compound, system, method, remark, result
amorphous-phase InGaZnO₄, "O atom (neighbours Ga at 1.93 Å (which has 4 O), Zn at 2.04 Å (4 O), In at 2.07 Å (5 O), In at 2.45 Å (3 O); 3.47 Å from the defect) at an O vacancy holding one H (charge -1; as H on metal; the missing O was bonded to 1 Ga and 2 Zn; nearest metals Ga at 1.8 Å, Zn at 2.1 Å, In at 2.5 Å, Zn at 3.0 Å and Zn at 3.4 Å)", HSE06 on r²SCAN geometries, "such values missed their lab check; a learned potential made the glass; metals trap two of the electrons, and in HSE06 such forms are almost never as stable as charge +1; includes a lasting rearrangement of the glass", nuclear quadrupole coupling constant C_Q of ¹⁷O -2.30 MHz; quadrupole asymmetry parameter η 0.68
amorphous SiO2 with 4.1 OH per nm², "reaction O-H* + RuO4 → O-RuO3(OH)* at a full inhibitor layer of trimethoxy(phenyl)silane (bound by SiPh(OMe)3 + H* → SiC8H11O2* + CH4O; 2.1 per nm²), 1.45 nm² cell", HSE06-D3(BJ)//r²SCAN+rVV10, not checked against measurements; one patch of a glass that a learned potential made; the slab has a lower form, "E_TS relative to the separated reactants 1.11 eV; reaction barrier from the adsorbed state 1.65 eV; shift of the transition-state energy by the inhibitor, inhibited less uninhibited surface, each at its best site 0.30 eV"